First-principles data

Tm6Ni2Sn (space group Immm, #71) / r²SCAN / average Bader volume per Tm atom 21.1 Å3 / average Bader volume per Ni atom 24.5 Å3 / average Bader volume per Sn atom 40.4 Å3
V2Pd8Zn (space group C2/m, #12) / r²SCAN / average Bader volume per V atom 10.1 Å3 / average Bader volume per Pd atom 16.1 Å3 / average Bader volume per Zn atom 11.6 Å3
Na4CP2O7·2H2O (space group P-4, #81) / r2SCAN+rVV10 / average Bader volume per Na atom 8.5 Å3 / average Bader volume per H atom 1.9 Å3 / average Bader volume per C atom 10.0 Å3 / average Bader volume per P atom 3.5 Å3 / average Bader volume per O atom 18.0 Å3
Ag2Au3Sn2 (space group P-1, #2) / r²SCAN / average Bader volume per Ag atom 18.7 Å3 / average Bader volume per Au atom 21.1 Å3 / average Bader volume per Sn atom 19.9 Å3
Sr3Ga2Sn4 (space group C2/m) / r²SCAN / average Bader volume per Sr atom 21.5 Å3 / average Bader volume per Ga atom 23.3 Å3 / average Bader volume per Sn atom 38.9 Å3
K2WBr4Cl2 (space group C2/m, #12) / r2SCAN+U+rVV10 / average Bader volume per K atom 22.1 Å3 / average Bader volume per W atom 13.8 Å3 / average Bader volume per Br atom 36.0 Å3 / average Bader volume per Cl atom 30.1 Å3
BaPd6O12 (space group C2/m, #12) / r²SCAN / average Bader volume per Ba atom 25.3 Å3 / average Bader volume per Pd atom 11.4 Å3 / average Bader volume per O atom 11.6 Å3
C12H14N2 (space group P21, #4) / r2SCAN+rVV10 / average Bader volume per C atom 10.4 Å3 / average Bader volume per H atom 6.4 Å3 / average Bader volume per N atom 14.3 Å3
Zr3Ni2CuAl3 (space group P-62m, #189) / r²SCAN / average Bader volume per Zr atom 14.6 Å3 / average Bader volume per Ni atom 20.9 Å3 / average Bader volume per Cu atom 23.6 Å3 / average Bader volume per Al atom 11.9 Å3
Pd3In2Ga2 (space group Immm, #71) / r²SCAN / average Bader volume per Pd atom 18.6 Å3 / average Bader volume per In atom 18.4 Å3 / average Bader volume per Ga atom 15.4 Å3
Mn2RhGe (space group F-43m, #216) / r²SCAN / average Bader volume per Mn atom 11.4 Å3 / average Bader volume per Rh atom 17.6 Å3 / average Bader volume per Ge atom 15.5 Å3
La3FeO7 (space group Cmcm, #63) / r2SCAN+U / average Bader volume per La atom 18.0 Å3 / average Bader volume per Fe atom 6.6 Å3 / average Bader volume per O atom 13.4 Å3
TiNiC (space group P-62m) / r²SCAN / average Bader volume per Ti atom 8.3 Å3 / average Bader volume per Ni atom 10.1 Å3 / average Bader volume per C atom 10.5 Å3
Ta3Nb4Au2 (space group C2/m, #12) / r²SCAN / average Bader volume per Ta atom 17.2 Å3 / average Bader volume per Nb atom 16.1 Å3 / average Bader volume per Au atom 22.1 Å3
Co(VO)2(PO4)2 (space group P21/c) / r2SCAN+U / average Bader volume per Co atom 9.2 Å3 / average Bader volume per V atom 7.2 Å3 / average Bader volume per P atom 2.8 Å3 / average Bader volume per O atom 14.1 Å3
LaCo2SbN (space group Cmcm, #63) / r²SCAN / average Bader volume per La atom 19.6 Å3 / average Bader volume per Co atom 13.3 Å3 / average Bader volume per Sb atom 22.8 Å3 / average Bader volume per N atom 12.5 Å3
NiC4O4·4H2O (space group C2/c, #15) / r2SCAN+U+rVV10 / average Bader volume per Ni atom 8.8 Å3 / average Bader volume per H atom 1.8 Å3 / average Bader volume per C atom 7.2 Å3 / average Bader volume per O atom 16.4 Å3
LaRh2Ge2 (space group P4/nmm) / r²SCAN / average Bader volume per La atom 20.7 Å3 / average Bader volume per Rh atom 19.8 Å3 / average Bader volume per Ge atom 16.3 Å3
Y5Ni (space group C2/m, #12) / r²SCAN / average Bader volume per Y atom 28.1 Å3 / average Bader volume per Ni atom 32.1 Å3
CsAs2Se3 (space group Pnma, #62) / r2SCAN+rVV10 / average Bader volume per Cs atom 38.3 Å3 / average Bader volume per As atom 22.9 Å3 / average Bader volume per Se atom 32.9 Å3
SrV2(P2O7)2 (space group P-1, #2) / r2SCAN+U / average Bader volume per Sr atom 18.2 Å3 / average Bader volume per V atom 7.9 Å3 / average Bader volume per P atom 2.8 Å3 / average Bader volume per O atom 15.3 Å3
Ho5Co4Si14 (space group P21/c, #14) / r²SCAN / average Bader volume per Ho atom 15.0 Å3 / average Bader volume per Co atom 13.3 Å3 / average Bader volume per Si atom 17.0 Å3
C12H8FeMoN2O4 (space group P21/m) / r2SCAN+rVV10 / average Bader volume per N atom 12.6 Å3 / average Bader volume per H atom 6.2 Å3 / average Bader volume per Fe atom 10.2 Å3 / average Bader volume per Mo atom 11.2 Å3 / average Bader volume per C atom 9.7 Å3 / average Bader volume per O atom 17.4 Å3
AgPdF4 (space group P21/c, #14) / r²SCAN / average Bader volume per Ag atom 18.0 Å3 / average Bader volume per Pd atom 12.6 Å3 / average Bader volume per F atom 12.6 Å3